| crystal | space group | case | method | remark | result |
|---|---|---|---|---|---|
| a 4-atom Rh cluster on α-cristobalite SiO2(101) with 4.9 Cl per nm² | - | lowest heaped or upright form | r2SCAN+rVV10 | - | shortest Rh-Rh distance within the cluster 2.40 Å; shortest distance to a surface Si atom 2.38 Å; net Bader charge on the cluster 0.05 e; net Hirshfeld spin moment on the cluster 0.0 μB; adhesion energy against the free cluster frozen in this shape (positive if bound) 2.08 eV |
| CCHCH2CCCHCHC* dissociation into CCH2CHC* and CCHCHC* on Ir(111) | - | - | RPBE//rev-vdW-DF2 | - | activation barrier from the adsorbed reactant 1.57 eV |
| monoclinic HfO2 | No. 14 | substitutional Cu impurity at the Hf site (CuHf), charge +1, spin 1, about C1 symmetry, nucleus: O with 3 Hf at 2.03 to 2.17 Å, 2.82 Å from the atom with the most spin | DD-PBE0 on HSE06 geometries | a lower, rearranged state exists; the ground state is unsure | isotropic ¹⁷O hyperfine coupling a -2.48 MHz; axial ¹⁷O hyperfine coupling b (A∥ = a + 2b) -2.65 MHz; quadrupole coupling eQVzz/h of ¹⁷O 1.72 MHz; net spin on the atom (in its Voronoi cell) 0.028 electrons |
| Si | - | B substitutional adjacent to a Mn interstitial (B_Si–Mn_i), C3v-symmetric defect, net charge +1 | PBEsol at r2SCAN's lattice | - | mean distance from B to 4 Si neighbours (for the defect's B, 64-site cell, one k-point) 2.132 Å |
| a-In-Zn-O (cation ratio In:Zn = 1:5) | - | O atom (bonded to 1 In and 3 Zn at 1.84 to 2.54 Å), quenched sample no. 2, free of defects | r2SCAN with semicore states | such values missed their lab check; a learned potential made the glass | quadrupole coupling C_Q of ¹⁷O -2.52 MHz |
| polar orthorhombic (Pca21) HfO2 with Sc on 6.25% of the cation sites and compensating vacancies on 1.56% of the O sites | - | clamped to the polar phase's (001) plane at -3% biaxial strain, in its own lowest orientation, one quasi-random Hf30Sc2O63 cell | r2SCAN+rVV10 | not checked against measurements | shortest edge of the pseudocubic cell 4.868 Å; middle edge of the pseudocubic cell 5.067 Å; longest edge of the pseudocubic cell 5.284 Å |
| third intermediate in the aqueous cleavage of the Si-N bond of Si(NH2)3-N(SiH3)2 (a cluster model of silicon nitride) by NH2OH (by its O) | - | 3 further explicit waters, etchant at 1 mol/L, associative path; at this point: adduct | B3LYP-D4/C-PCM | - | Si-N distance (bond to the leaving group) 1.849 Å |
| bond scission in a free InF(NH2) molecule to form InF and NH2 | - | - | PBE0-D3(BJ)//ωB97X-D3(BJ) | not checked against measurements | bond dissociation energy at 0 K 0.83 eV |
| aqueous conversion of [NbO(NH2OH)(OH)3(H2O)] (distorted octahedral, singlet, ligand bound by 1 O on N, protonated at amine N) to [NbO(NH2O)(OH)2(H2O)2] (pentagonal bipyramidal, singlet, ligand bound by 1 O on N and 1 amine N) | - | balanced by liquid water; ligand, in any protonation state: hydroxylamine | LC-ωPBE-D3(BJ)/SMD//B3LYP-D4 with no outer waters | not checked against measurements | standard Gibbs energy change at 25 °C -3.1 kJ/mol |
| 2H-MoSe2 | P63/mmc | interstitial F | DD-RSH-CAM | a lower state may be missing; a charge may not be stable; a further charge may be stable; this method missed its lab check | highest stable charge 1 e; lowest stable charge -1 e |
| interstitial F at the coincidence interface of tetragonal MoSi2(110) with β-Si3N4(0001) | - | most stable interstitial site, 0.53 nm² per solute atom, 3:1 coincidence of surface unit cells, 29.9° in-plane rotation, strain in Si3N4 of 3.1% and 2.8% | r²SCAN | not checked against measurements; an idealized interface, with no sites tried inside the Si3N4 | segregation energy from an interstitial site in bulk MoSi2 (negative if bound) -5.20 eV |
| aq. reaction producing P(O)(OH)2(OGeH2OH) + SH(GeH3) from H3PO4 + S(GeH3)(GeH2OH) | - | non-ionized species at 1 mol·L⁻¹ in pure water, solvent not modeled explicitly | r2SCAN-D4/SMD//B3LYP-D4 | checked against only a few measurements | Gibbs energy of reaction at 25 °C 4.1 kJ/mol |